DFT results

At the r2SCAN level, orthorhombic perovskite GaO3Y shows a mean electron mass of 0.47 electron masses.

At the LDA level, CdMgTe2 (P3m1) (+1.5% biaxial strain in the (0001) plane) shows a mean electron mass of 0.10 electron masses.

According to LDA, S3Se2Zn5 (R3m) has a mean electron mass of 0.14 electron masses.

According to PBE, AlGaIn2O6 (P-6m2) has a mean electron mass of 0.24 electron masses.

At the r2SCAN level, GeMg4O8Si (F-43m) shows a mean electron mass of 0.38 electron masses.

According to LDA, rock-salt SSr (Fm-3m) (at 4.5 GPa) has a mean electron mass of 0.38 electron masses.

According to PBEsol, TlAlZr2O6 (Amm2) has a mean electron mass of 0.82 electron masses.

At the PBEsol level, MgO2Zn (P-3m1) shows a mean electron mass of 0.30 electron masses.

At the PBE level, LaNaOS (P4/nmm) shows a mean electron mass of 0.39 electron masses.

According to r2SCAN, GeO8Si2Sr2 (P4bm) has a mean electron mass of 0.42 electron masses.

According to optB88-vdW, cubic perovskite BaO3Ti has a mean electron mass of 0.59 electron masses. Experimentally, BaO3Ti (phase not stated) has an electron mass of 10 m_e (smallest effective mass, slightly oxygen-deficient).

At the PBE level, La2NiO4 (Fmmm) (+4.5% shear strain between [110] and [001]) shows a mean electron mass of 0.60 electron masses.

According to PBE, W4SeS7 (Cm) (remark: doubtful) has a mean electron mass of 0.50 electron masses.

According to LDA, BiNaO6Ti2 (P4mm) (+0.5% biaxial strain in the (001) plane) (remark: doubtful) has a mean electron mass of 0.78 electron masses.

According to PBE+D3(BJ), AlInO3 (R32) has a mean electron mass of 0.27 electron masses.

At the PBEsol level, BaSrTi2O6 (I4mm) shows a mean electron mass of 0.57 electron masses.